DFT results

Calculations on silver nickel indium fluoride (AgNiInF6) in No. 163 with r²SCAN+U yield a mean Bader basin volume (Ag) of 20.4 Å³, a mean Bader basin volume (Ni) of 8.9 Å³, a mean Bader basin volume (In) of 11.5 Å³ and a mean Bader basin volume (F) of 14.9 Å³.
Calculations on strontium zinc germanide (SrZnGe2) in No. 63 with r²SCAN yield a mean Bader basin volume (Sr) of 19.6 Å³, a mean Bader basin volume (Zn) of 16.7 Å³ and a mean Bader basin volume (Ge) of 26.1 Å³.
Calculations on praseodymium cobalt carbide (PrCoC2) in No. 9 with r²SCAN yield a mean Bader basin volume (Pr) of 18.0 Å³, a mean Bader basin volume (Co) of 12.9 Å³ and a mean Bader basin volume (C) of 10.9 Å³.
With r²SCAN+rVV10, we obtain for Tl4Y3PaTe8 in R-3m a mean Bader basin volume (Tl) of 31.9 Å³, a mean Bader basin volume (Y) of 16.8 Å³, a mean Bader basin volume (Pa) of 24.2 Å³ and a mean Bader basin volume (Te) of 43.5 Å³.
With r²SCAN, we obtain for intermetallic CaAg2Al3 in No. 191 a mean Bader basin volume (Ca) of 14.4 Å³, a mean Bader basin volume (Ag) of 24.9 Å³ and a mean Bader basin volume (Al) of 16.9 Å³.
Calculations on AgH2I3 in P-1 with r²SCAN+rVV10 yield a mean Bader basin volume (Ag) of 24.0 Å³, a mean Bader basin volume (H) of 6.4 Å³ and a mean Bader basin volume (I) of 45.1 Å³.
With r²SCAN, we obtain for Pd2NbIn in P4/mmm a mean Bader basin volume (Pd) of 18.1 Å³, a mean Bader basin volume (Nb) of 14.7 Å³ and a mean Bader basin volume (In) of 16.1 Å³.
Calculations on Sr2CrO4Cl in Pbcm with r²SCAN+U yield a mean Bader basin volume (Sr) of 17.2 Å³, a mean Bader basin volume (Cr) of 7.7 Å³, a mean Bader basin volume (Cl) of 32.8 Å³ and a mean Bader basin volume (O) of 16.0 Å³.